DFT results

[HSE] Ag2CuInS4 (space group C2): density of states within about 0.4 eV of the Fermi energy = 0.515 states/eV per atom